Simulation summary

With PBEsol on rescaled r2SCAN geometries, we obtain for Br trapped at a vacancy of Ti in TiAlN2 (I4_1/amd, #141) (Br coordinated by 6 N, 3 Ti and 1 Al, one Al atom moved onto a site of Ti, vacancy formation energy included, Br referenced to Br2 gas, removed Ti referenced to elemental Ti) (remark: not checked against measurements) a solution energy (without zero-point energy) of 9.85 eV and a solution energy (with zero-point energy from r2SCAN) of 9.88 eV.
With r²SCAN, we obtain for an extra Y atom in amorphous SiBCN with 8% H (charge +1, Fermi level at mid-gap, mean over cells' lowest sites) (remark: not checked against measurements; the glass is a bond-switching model; the guest binds to a flaw of the glass in some cells; the glass settled further in some cells) a solution energy (against bulk Y) of -3.61 eV and a solution energy (against a free Y atom) of -7.72 eV.
With r²SCAN, we obtain for interstitial Br in TiAl (P4/mmm) (most stable site, Br next to 2 Al and 4 Ti, host Al displaced off the lattice sites, Br taken from HBr with release of H2) (remark: not checked against measurements; run without spin, though r2SCAN would give the crystal moments) a solution energy (without zero-point energy) of 4.47 eV and a solution energy (with zero-point energy) of 4.49 eV.
With r2SCAN+rVV10, we obtain for one HCl molecule in GeSe2 with an amorphous structure (guest in the most stable position of one cell, its centre 3.39 Å from the nearest atom of the empty glass, nearest guest–host pair H–Se at 2.34 Å) (remark: not checked against measurements; a learned potential made the glass) a solution energy (from the free gas, negative if bound) of -0.46 eV and a zero-point correction to the solution energy of 0.04 eV.
With PBEsol on rescaled r2SCAN geometries, we obtain for N trapped at a vacancy of C in WC (P-6m2) (N next to 6 W and 2 C, including the vacancy's formation, N taken from NH3 with release of H2, removed C referred to the pure element) (remark: not checked against measurements) a solution energy (without zero-point energy) of -0.03 eV and a solution energy (with zero-point energy from r2SCAN) of -0.44 eV.
Calculations on an extra Li atom in amorphous Cu50Ta50 (relaxed from the largest voids, mean over sites) with RPBE on r2SCAN geometries (remark: not checked against measurements; a learned potential made the glass) yield a solution energy (against bulk Li) of 0.56 eV and a solution energy at the easiest hop's saddle (against bulk Li) of 1.39 eV.
Calculations on an extra Fe atom in hydrogenated amorphous silicon nitride (SiN:H) with 20% H (charge -1, Fermi level at mid-gap, mean over cells' lowest sites) with DD-PBE0 on r2SCAN geometries (remark: not checked against measurements; the glass is a bond-switching model; the glass settled further in some cells; this method may prefer other sites) yield a solution energy (against a free Fe atom) of -1.29 eV.
With r²SCAN, we obtain for an extra Ir atom in porous organosilicate glass (SiCOH) with two methyl groups to three Si (charge 0, mean over cells' lowest sites) (remark: not checked against measurements; the glass is a bond-switching model) a solution energy (against bulk Ir) of 4.05 eV and a solution energy (against a free Ir atom) of -3.06 eV.
Calculations on P trapped at a vacancy of Al in Ni2Al3 (P-3m1, #164) (lowest-energy V_Al site, P coordination: 5 Ni + 6 Al, incl. E_f(V_Al), μ_P from PH3 with H2 released, μ_Al from pure Al) with RPBE on rescaled r2SCAN geometries (remark: not checked against measurements) yield a solution energy (without zero-point energy) of 0.69 eV and a solution energy (with zero-point energy from r2SCAN) of 0.51 eV.
Calculations on La on a lattice site (La_Nb) in Nb (columbium) (Im-3m, #229) with PBEsol on r2SCAN geometries (remark: not checked against measurements) yield a solution energy (against bulk La) of 1.65 eV.
Calculations on a substitutional Os impurity at the Ta site (Os_Ta) in TaN (tantalum(III) nitride) (P-62m, #189) (most favorable crystallographically distinct site, rich conditions limited only by the pure elements or spontaneous vacancies, no other intermetallics or compounds included) with PBEsol on r2SCAN geometries (remark: not checked against measurements; may not be converged with the cell's size) yield a solution energy (Ta-rich, Os from bulk Os) of 4.05 eV and a solution energy (N-rich, Os from bulk Os) of 1.36 eV.
Calculations on Y on Al's site in V2AlC (P63/mmc) with PBEsol on r2SCAN geometries (remark: not checked against measurements) yield a solution energy (against bulk Y and bulk Al) of 2.13 eV.
With PBEsol on rescaled r2SCAN geometries, we obtain for N trapped at a vacancy of Nb in NbAl3 (I4/mmm) (N next to 5 Al, including the vacancy's formation, N taken from NH3 with release of H2, removed Nb referred to the pure element) (remark: not checked against measurements) a solution energy (without zero-point energy) of 3.01 eV and a solution energy (with zero-point energy from r2SCAN) of 2.59 eV.
Calculations on one Ar atom in La2Si2O7 with an amorphous structure (guest in the most stable position of one cell, its centre 2.51 Å from the nearest atom of the empty glass, nearest guest–host pair Ar–O at 2.65 Å) with rev-vdW-DF2 on r2SCAN+rVV10 geometries (remark: not checked against measurements; a learned potential made the glass) yield a solution energy (from the free gas, negative if bound) of 0.80 eV.
Calculations on one NO molecule in a-SiO2 with OH:Si = 1:6 (Si36O75H6 cell) (guest in the most stable position of one cell, its centre 3.14 Å from the nearest atom of the empty glass, nearest guest–host pair N–O at 2.90 Å) with PBE0-D3(BJ) on r2SCAN+rVV10 geometries (remark: not checked against measurements; the glass is a bond-switching model; the search can miss sites where the gas takes an electron or reacts) yield a solution energy (from the free gas, negative if bound) of -0.29 eV.
With r²SCAN, we obtain for an extra Ge atom in amorphous SiBCN with 8% H (charge +2, Fermi level at mid-gap, mean over cells' lowest sites) (remark: not checked against measurements; the glass is a bond-switching model; the guest binds to a flaw of the glass in some cells; the glass settled further in some cells) a solution energy (against bulk Ge) of 1.00 eV and a solution energy (against a free Ge atom) of -2.88 eV.